DFT results

- Tl3TeCl7 (No. 8): r2SCAN+rVV10 minimum tellurium–chlorine bond distance d_min 2.53 Å, minimum thallium–chlorine bond distance d_min 2.83 Å
- bismuth niobium oxide (BiNbO4) (No. 2): r2SCAN minimum niobium–oxygen bond distance d_min 1.84 Å, minimum bismuth–oxygen bond distance d_min 2.18 Å
- titanium tin telluride (TiSnTe4) (No. 10): r2SCAN+rVV10 minimum titanium–tellurium bond distance d_min 2.77 Å, minimum tin–tellurium bond distance d_min 2.95 Å
- C4H10N4Na2O7 (No. 2): r2SCAN+rVV10 minimum oxygen–hydrogen bond distance d_min 0.98 Å, minimum carbon–hydrogen bond distance d_min 1.09 Å, minimum carbon–oxygen bond distance d_min 1.21 Å, minimum oxygen–nitrogen bond distance d_min 1.27 Å, minimum carbon–nitrogen bond distance d_min 1.47 Å, minimum sodium–oxygen bond distance d_min 2.33 Å
- zirconium sulfide (ZrS3) (No. 11): r2SCAN+rVV10 smallest sulfur–sulfur separation d_min 2.07 Å, minimum zirconium–sulfur bond distance d_min 2.61 Å
- VTeS (No. 156): r2SCAN+rVV10 minimum vanadium–sulfur bond distance d_min 2.34 Å, minimum vanadium–tellurium bond distance d_min 2.77 Å
- magnesium vanadium oxide (Mg6VO8) (No. 225): r2SCAN+U minimum vanadium–oxygen bond distance d_min 1.94 Å, minimum magnesium–oxygen bond distance d_min 2.10 Å
- ruthenium sulfide (RuS) (No. 129): r2SCAN+rVV10 minimum ruthenium–sulfur bond distance d_min 2.29 Å
- ThH2I2 (No. 166): r2SCAN+rVV10 minimum thorium–hydrogen bond distance d_min 2.32 Å, minimum hydrogen–iodine bond distance d_min 2.82 Å
- Y2Cr2Si2C (No. 12): r2SCAN minimum chromium–carbon bond distance d_min 1.90 Å, minimum chromium–silicon bond distance d_min 2.47 Å, minimum yttrium–carbon bond distance d_min 2.60 Å
- magnesium titanium nitride (MgTiN2) (No. 166): r2SCAN minimum titanium–nitrogen bond distance d_min 2.08 Å, minimum magnesium–nitrogen bond distance d_min 2.20 Å
- Ba3SiF (C2/m): r2SCAN+rVV10 minimum barium–fluorine bond distance d_min 2.64 Å, smallest silicon–silicon separation d_min 2.64 Å, minimum barium–silicon bond distance d_min 3.31 Å
- rubidium terbium scandium telluride (Rb2TbScTe4) (No. 10): r2SCAN+rVV10 minimum scandium–tellurium bond distance d_min 2.98 Å, minimum terbium–tellurium bond distance d_min 3.08 Å, minimum rubidium–tellurium bond distance d_min 3.56 Å
- TlMo6O17 (P-3m1): r2SCAN minimum molybdenum–oxygen bond distance d_min 1.73 Å, minimum thallium–oxygen bond distance d_min 2.98 Å
- Sc2GeN (No. 166): r2SCAN minimum scandium–nitrogen bond distance d_min 2.23 Å, minimum scandium–germanium bond distance d_min 2.85 Å
- NiPtF2 (R-3m): r2SCAN+rVV10 minimum nickel–fluorine bond distance d_min 1.96 Å, smallest platinum–platinum separation d_min 2.75 Å
- potassium mercury neptunium bromide (KHg2NpBr8) (No. 2): r2SCAN+rVV10 minimum mercury–bromine bond distance d_min 2.51 Å, minimum neptunium–bromine bond distance d_min 2.87 Å, minimum potassium–bromine bond distance d_min 3.24 Å
- Ba-Al compound BaAl (No. 194): r2SCAN+rVV10 smallest aluminum–aluminum separation d_min 2.64 Å, minimum barium–aluminum bond distance d_min 3.59 Å
- orthorhombic GdAlO3: r2SCAN minimum aluminum–oxygen bond distance d_min 1.90 Å, minimum gadolinium–oxygen bond distance d_min 2.30 Å
- monoclinic La2SiO5: r2SCAN minimum silicon–oxygen bond distance d_min 1.61 Å, minimum lanthanum–oxygen bond distance d_min 2.39 Å
- D023 MnPd3: r2SCAN minimum manganese–palladium bond distance d_min 2.75 Å, smallest palladium–palladium separation d_min 2.76 Å
- yttrium iron germanide (YFeGe2) (No. 11): r2SCAN minimum iron–germanium bond distance d_min 2.30 Å, minimum yttrium–germanium bond distance d_min 3.05 Å
- pseudowollastonite-type SrSiO3: r2SCAN minimum silicon–oxygen bond distance d_min 1.59 Å, minimum strontium–oxygen bond distance d_min 2.45 Å
- Ba3ScTe5 (P63/mcm): r2SCAN+rVV10 minimum scandium–tellurium bond distance d_min 2.96 Å, minimum barium–tellurium bond distance d_min 3.43 Å, smallest tellurium–tellurium separation d_min 3.46 Å
- ReSeS (No. 2): r2SCAN+rVV10 minimum rhenium–sulfur bond distance d_min 2.30 Å, minimum rhenium–selenium bond distance d_min 2.49 Å
- 1:2 ordered perovskite Ba3MgNb2O9: r2SCAN minimum niobium–oxygen bond distance d_min 1.92 Å, minimum magnesium–oxygen bond distance d_min 2.12 Å, minimum barium–oxygen bond distance d_min 2.88 Å
- Sr2CoScAsO3 (No. 129): r2SCAN minimum scandium–oxygen bond distance d_min 1.98 Å, minimum cobalt–arsenic bond distance d_min 2.33 Å, minimum strontium–oxygen bond distance d_min 2.41 Å
- CdIn4Sb4S (No. 160): r2SCAN+rVV10 minimum indium–sulfur bond distance d_min 2.51 Å, minimum cadmium–sulfur bond distance d_min 2.73 Å, minimum cadmium–antimony bond distance d_min 2.77 Å, minimum indium–antimony bond distance d_min 2.79 Å
- Hf6C4As (Cmcm): r2SCAN minimum hafnium–carbon bond distance d_min 2.21 Å, minimum hafnium–arsenic bond distance d_min 2.65 Å
- double perovskite Ca2CrSbO6: r2SCAN+U minimum antimony–oxygen bond distance d_min 1.98 Å, minimum chromium–oxygen bond distance d_min 2.00 Å, minimum calcium–oxygen bond distance d_min 2.32 Å
- CrSbTe4 (No. 12): r2SCAN+rVV10 minimum chromium–tellurium bond distance d_min 2.74 Å, minimum antimony–tellurium bond distance d_min 2.96 Å
- zinc indium gallium oxide (Zn4InGaO7) (No. 194): r2SCAN minimum gallium–oxygen bond distance d_min 1.89 Å, minimum zinc–oxygen bond distance d_min 1.96 Å, minimum indium–oxygen bond distance d_min 2.18 Å